Calculated properties

compound; space group; theory; remark; formation energy [eV/atom]
Ta3Nb2V2N7; P3m1; PET-OMat-S (machine-learned potential); -; -1.15
Ca2Co3O5; Cmmm; GGA-PBEsol; -; -1.70
Mg2Pt5AsP; P4mm; MS-B86bl; -; -0.59
CaAgP; P-62m; GGA-PBEsol; -; -0.81
Pt2CoPdNi4Si4; I4mm; GGA-PBEsol; -; -0.65
CuAgBiF8; Cm; rev-vdW-DF2; -; -1.70
Ti3In2; R-3m; GGA-PBEsol; -; -0.14
BaSrIn4P4; P2/m; GGA-PBEsol; -; -0.60
MgPtCuIn; F-43m; HSE06 hybrid DFT; doubtful: it includes the strain energy of another functional's geometry; -0.54
Ba2CdP2; Cmc21; r2SCAN meta-GGA; -; -1.07
InGa2AlP4; P3m1; HSE06 hybrid DFT; -; -0.49
MnTa2F12; P-1; rVV10; -; -3.18
Ac4O4Br3Cl; I4mm; MACE-MPA-0 (machine-learned potential); -; -3.21
AlTaSe3S; C2/m; r2SCAN+D3(BJ); -; -0.92
SrNi2Ge2; I4/mmm; HSE06 hybrid DFT; doubtful: it includes the strain energy of another functional's geometry; -0.49
Ta3Te2; I4/mmm; rMS-RPBEl; doubtful: it includes the strain energy of another functional's geometry; -0.25
CaTaIr; P4/nmm; r2SCAN-L; doubtful: it includes the strain energy of another functional's geometry; -0.48
KMgSbBr4Cl2; C2; PBEsol+D3(BJ); doubtful: it relaxed to a cell whose proportions differ from the given one's by over 8%; -1.68
Mg4RhNi; I422; HSE06 hybrid DFT; doubtful: it includes the strain energy of another functional's geometry; -0.35
Si7C5Ge2; I-4m2; r2SCAN meta-GGA; -; 0.08
Y6BS5; C2/m; HSE06 hybrid DFT; doubtful: it includes the strain energy of another functional's geometry; -2.01
YNiZnSi2; I-4m2; HSE06 hybrid DFT; doubtful: it includes the strain energy of another functional's geometry; -0.70
K2CaSn2S4; C2/m; SevenNet-l3i5 (machine-learned potential); -; -1.10
Cu3AgO4; Fmmm; r2SCAN meta-GGA; -; -0.58
filled skutterudite YFe4P12; -; HSE06 hybrid DFT; -; -0.42
Ba2HgO2Br2; C2/m; WC; doubtful: it includes the strain energy of another functional's geometry; -2.05
RbIO3 (rubidium iodate); Pmn21; GGA-PBEsol; doubtful: two programs disagree under PBEsol; -1.07
Cd2Hg4S3Se3; Cm; r2SCAN+rVV10; doubtful: it includes the strain energy of another functional's geometry; -0.39
Ag2CuSn; Pm; PET-MAD-S 1.6 (machine-learned potential); -; 0.08
RbAu2PSe4; I222; HSE06 hybrid DFT; -; -0.44
CoCu4; R-3m; PET-OMat-S (machine-learned potential); -; 0.06
La3Au2As4; C2/m; vdW-DF3-opt2; doubtful: it includes the strain energy of another functional's geometry; -1.03